Simulation summary

According to DD-PBE0 on HSE06 geometries, aluminum-site zirconium adjacent to aluminum-site yttrium (ZrAl–YAl) in AlN (charge 0, spin 1/2, about Cs symmetry, nucleus: Al with 4 N at 1.82 to 1.91 Å, 3.29 Å from the atom with the most spin, mean of 2 alike) has a quadrupole coupling constant C_Q(²⁷Al) of 3.46 MHz and an integrated spin magnetization in the atom's Voronoi volume of 0.008 electrons.